Calculations on MoH2(cyclo[CCHCHCHCH])Cp adsorbed on Mo(321) with optB88-vdW//rev-vdW-DF2 (remark: the same calculation in rev-vdW-DF2 missed its lab check; some starts fell apart, so it may be short-lived) yield a formation energy with Mo(s), CH4(g) and H2(g) as reference states of 6.94 eV.
Calculations on BCl adsorbed on Ru(0001) precovered with 23.6 B per nm² (1.02 nm² cell) with rev-vdW-DF2 (remark: this method missed its lab check on clean surfaces; the surface itself rearranges; the layer has a lower arrangement that the search missed; the search may have missed a lower arrangement of the layer) yield a ΔEf (vs. BH3(g), HCl(g), H2(g)) of -2.65 eV and a change in adsorption energy relative to the clean surface (positive = weaker binding) of -0.07 eV.
Calculations on F occupying the oxygen site in a-InGaZnO4 (at an O site originally bonded to In at 2.06 Å, Zn at 2.16 Å, In at 2.21 Å, In at 2.24 Å, Fermi level at the conduction band minimum, against ½F2 and ½O2) with HSE06 (relaxed in HSE06) (remark: a learned potential made the glass; not checked against measurements; one site in one model; includes a lasting rearrangement of the glass) yield an E_form, charge state -1 of 1.73 eV.
With r²SCAN+rVV10//rev-vdW-DF2, we obtain for the CH2CH2CH2CHCHCH ring adsorbed on Rh(211) (remark: the same calculation in rev-vdW-DF2 missed its lab check; the slab's lower magnetic state isn't used) a ΔE_form (ref. CH4(g) and H2(g)) of 3.82 eV.